DFT (PBE) gives FePt2 [P-3m1] an enthalpy of formation of -0.17 eV atom⁻¹.
MACE-MPA-0 (machine-learned potential) gives trigonal Zn₃SeTe₂ [No. 164] a V/N of 22.3 Å3/atom.